Simulation summary

aqueous [TiO(C$_{6}$H$_{4}$O$_{2}$)(OH)$_{2}$]²⁻ ion, distorted square pyramidal, singlet, ligand bound by 2 phenolic O; ligand, in any protonation state: catecholate by ωB97M-V/SMD//B3LYP-D4 with no outer waters → lowest Wiberg bond order from Ti to the ligand's phenolic O 0.46, highest Wiberg bond order from Ti to the ligand's phenolic O 0.49, Wiberg bond order between Ti and the oxo ligand 1.67, lowest Ti–OH Wiberg bond index 0.65, greatest Wiberg bond index from Ti to a hydroxido ligand 0.72